Calculated properties

crystal, space group, case, theory, result
monoclinic Li3LuAt6, "C2, No. 5", -, HSE, birefringence at 193 nm on HSE06's bands 0.230; refractive index at 193 nm on HSE06's bands 2.50
orthorhombic silver magnesium fluoride (AgMgF5), "Imma, No. 74", -, HSE, birefringence at 193 nm on HSE06's bands 0.434
orthorhombic magnesium palladium oxide (Mg2PdO4), "Cmmm, No. 65", wavelength: 193, HSE, birefringence at 193 nm on HSE06's bands 0.974
tetragonal CuAlGeSiAs4, "I-4, No. 82", -, HSE, birefringence at 193 nm on HSE06's bands 0.050; refractive index at 193 nm on HSE06's bands 1.83
monoclinic silver zinc fluoride (AgZnF5), "C2/c, No. 15", wavelength: 193, HSE, birefringence at 193 nm on HSE06's bands 0.355
tetragonal Ba2Ca2Zn3As3F5, "P4/nmm, No. 129", -, HSE, birefringence at 193 nm on HSE06's bands 0.085; refractive index at 193 nm on HSE06's bands 1.22
ilmenite-type MnGeO3, "R-3, No. 148", -, HSE, birefringence at 193 nm on HSE06's bands 0.091; refractive index at 193 nm on HSE06's bands 2.18